Simulation summary

crystal, symmetry, case, functional, result, experiment
Al6MoTi, P4/mmm, "Zr-on-Ti substitution, -1.2% (001) epitaxial strain, dopant fraction 1/4", PBEsol, DOS within ~0.4 eV of EF 0.339 states/eV per atom, -
Ti2NbAl5, Pmm2, "neutral Al vacancy (site 5 of 5), under -3% of biaxial strain in the (100) plane ({100} on the underlying tetragonal axes), 32-atom cell", PBE, DOS within ~0.4 eV of EF 0.619 states/eV per atom, -
Ni3CoMoV, C2, -, revPBE, DOS within ~0.4 eV of EF 1.020 states/eV per atom; mixing energy relative to VMoNi4 and VMoCo4 in the C2/m structure 10.31 meV/atom, -
Si5C, P-6m2, "neutral Si vacancy (site 4 of 5), 36-atom supercell", GFN1-xTB (tight binding), DOS within ~0.4 eV of EF 0.173 states/eV per atom, -
V2H, I41/amd, "Ni-on-vanadium substitution, 12.5% Ni doping", LDA, DOS within ~0.4 eV of EF 0.695 states/eV per atom, -
CeB6, Pm-3m, -, r²SCAN+rVV10, DOS within ~0.4 eV of EF 0.623 states/eV per atom; highest spin magnetic moment among all atomic sites 0.728 μ_B, "ordered moment = 0.7 μB (CaB6 type, for Ce, 1.3 K)"
ZrW3GeSi4, Cm, -, SCAN, DOS within ~0.4 eV of EF 0.181 states/eV per atom, -
Al2Ba3Si2, Immm, -, r2SCAN, DOS within ~0.4 eV of EF 0.427 states/eV per atom, -